DFT results

| Formula | Case | Theory | Remark | Smallest bond length d(O–Hf) [Å] | d_max(O–Hf) [Å] | Length of the O-Si bond to the adsorbed species [Å] |
|---|---|---|---|---|---|---|
| clean (-111)-oriented monoclinic HfO2 surface | surface O atom (bonded to 2 Hf, and to Si of the adsorbate; 0.1 Å above the adsorbate-free surface's top heavy atom) beside reacted SiCl4 (split into Cl3Si (on Hf and O) and Cl (on Hf)), surface concentration Γ = 0.76 nm⁻² | r2SCAN+rVV10 | other products may be lower | 2.19 | 2.27 | 1.59 |